When a rearranged form of fluorinated monoclinic ZrO2(-111), with F, after adsorbing 0.8 HF per nm² (1.33 nm² cell) is calculated with r2SCAN+rVV10 (remark: a rebuilt layer, which a real surface needn't reach; from a provisional projection), the mean H-O ICOHP (added H bonded to 1 O) is -9.49 eV and the mean H-O bond order ICOBI (added H bonded to 1 O) is 0.72. When wurtzite-phase ZnO(0001), hydroxylated at 5.6 bridging OH per nm², with a subsequently adsorbed load of 1.8 HCl per nm² (A = 1.08 nm² per surface cell) is calculated with r2SCAN+rVV10 (remark: a rebuilt layer, which a real surface needn't reach; from a provisional projection; the polar slab has an unscreened field), the mean H-O ICOHP (added H bonded to 1 O) is -8.83 eV and the mean H-O bond order ICOBI (added H bonded to 1 O) is 0.70. We ran r2SCAN+rVV10 on amorphous HfO2 with an initial OH density of 6.7 × 10¹⁴ cm⁻², after adsorbing 1.7 × 10¹⁴ HF cm⁻² (A = 1.20 nm² per surface cell) (remark: a rebuilt layer, which a real surface needn't reach; from a provisional projection; one patch of a glass that a learned potential made) and found that its mean H-O ICOHP (added H bonded to 1 O) is -9.16 eV and its mean H-O bond order ICOBI (added H bonded to 1 O) is 0.76. We ran r2SCAN+rVV10 on hydroxylated anatase TiO2(001), with 4.7 terminal OH per nm², after adsorbing 3.1 HCl per nm² (1.28 nm² cell) (remark: from a provisional projection) and found that its mean H-O ICOHP (added H bonded to 1 O) is -8.98 eV and its mean H-O bond order ICOBI (added H bonded to 1 O) is 0.73.